Computed values

| Compound | Symmetry | Functional | Density of states within about 0.2 eV of the Fermi level [states/eV per atom] |
|---|---|---|---|
| cobalt aluminum germanide Co2AlGe2 | P-3m1, no. 164 | HSEsol+SOC | 0.249 |